Simulation summary

According to DFT (r2SCAN), Ag<sub>2</sub>BaGeS<sub>4</sub> (I-42m) has a formation energy of -0.94 eV/atom.
According to DFT (r2SCAN), Eu<sub>2</sub>PBr (R-3m) has a magnetic moment of 3.49 μB/atom.
According to DFT (PBEsol), Mg substituting for Ga in D03 Fe3Ga (Fm-3m) (1 in 8) has a substitution energy of 1.62 eV.
According to PET-OMat-S (machine-learned potential), Ba4CaTe5 (R-3m) has a volume of 42.0 Å³/atom.
At the rev-vdW-DF2 level, a (100)-oriented surface of RhLaSb<sub>2</sub> (P4/nmm) (d<sub>slab</sub> = 13.1 Å) shows a work function of 3.85 eV.
According to DFT (r2SCAN), the neutral F vacancy (V<sub>F</sub>) in a sheet of ZrP<sub>2</sub>O<sub>6</sub>F<sub>2</sub> (33-atom simulation cell) (remark: doubtful) has an ionization potential of 6.72 eV.
At the mBEEF level, a (11-20)-oriented surface of Al<sub>3</sub>CuNi (R3m) (d<sub>slab</sub> = 5.5 Å) shows a work function of 4.50 eV.
According to HSE06+D3, a 2D slab of TiP<sub>2</sub>S<sub>6</sub> (R3) (2 layers thick) has a cleavage energy of 0.20 J/m2.
At the SevenNet-0 (machine-learned potential) level, a (001)-oriented surface of SnF<sub>3</sub> (Fm-3m) (d<sub>slab</sub> = 8.7 Å) shows a surface energy of 0.14 J/m2.
According to HISS, a slab cut parallel to the (001) plane of Ga<sub>2</sub>PtLa (thickness ≈ 9 Å, indices referred to the ordered cell) has a work function of 3.99 eV.
According to DFT (LDA), the neutral O vacancy (V<sub>O</sub>) in CaCl2-type PtO<sub>2</sub> (O-rich limit, 24-atom supercell) (remark: doubtful: it includes the strain energy of another functional's geometry) has a formation energy of 3.57 eV.
At the hybrid DFT (HSE06) level, Yb<sub>5</sub>Si<sub>3</sub> (P6<sub>3</sub>/mcm) shows a computed band gap of 0.00 eV.
At the DFT (PBEsol) level, VNb<sub>2</sub>TaN<sub>4</sub> (P-6m2) shows a lowest optical phonon at the zone centre (negative if imaginary) of 136.6 cm⁻¹.
According to rVV10, a 2D slab of ZrHf<sub>3</sub>SeTe<sub>7</sub> (Cm) (1L) has a density of states within about 0.2 eV of the Fermi level of 0.229 states/eV per atom.
According to r2SCAN+rVV10, Pt<sub>3</sub>Co<sub>2</sub>La (Cmmm) has a density of states within about 0.4 eV of the Fermi level of 0.570 states/eV per atom, a spin polarisation near the Fermi level of -48.41 % and a largest spin moment on one atom of 2.085 μB.
In experiments on bulk Sn2Ir (Fm-3m), the band gap is 0 eV (a metal, no gap). At the hybrid DFT (HSE06) level, a (311)-oriented surface of Sn<sub>2</sub>Ir (Fm-3m) (d<sub>slab</sub> = 7.7 Å) shows a computed band gap of 0.00 eV.
According to DFT (r2SCAN), Sn<sub>2</sub>InAg<sub>7</sub>Au<sub>2</sub> (P3m1) has a lattice constant a of 3.079 Å and a lattice constant c of 28.24 Å.
At the mBEEF level, SrS<sub>3</sub> (P-42<sub>1</sub>m) shows a hole mass (harmonic mean over directions) of 1.551 m_e.
According to DFT (r2SCAN), Co substituting for Rh (Co<sub>Rh</sub>) (14-fold site) in Al<sub>4</sub>NiRh<sub>3</sub> (P4/mmm) (1 out of 12) has a lattice constant a of 2.961 Å, a lattice constant c of 11.63 Å, a mean distance from the doped site to its 14 nearest neighbours of 2.703 Å and a change in volume per atom of -0.882 %.
At the HSEsol level, neutral H at an interstitial site (H<sub>i</sub>) in W<sub>2</sub>CuCaO<sub>8</sub> (P-1) (36-atom simulation cell) (remark: doubtful) shows a computed widest gap near the Fermi level of 0.928 eV.
According to vdW-DF, Cs substituting for Rb (site 2 of 2) in Rb2Po3 (Cc) (1 in 12) (remark: doubtful: it includes the strain energy of another functional's geometry) has a substitution energy of -0.22 eV.
At the MACE-MPA-0+D3(BJ) (machine-learned potential) level, P substituting for Te (6-fold site) in As2Te3 (P-1) (1 in 21) shows a substitution energy of 0.95 eV.
At the TM level, Sr2MgAg (Fm-3m) shows a density of states within about 0.4 eV of the Fermi level of 0.838 states/eV per atom.
According to DFT (r2SCAN), PuSrO<sub>4</sub> (R-3m) (remark: doubtful) has a spin polarisation near the Fermi level of 99.98 %.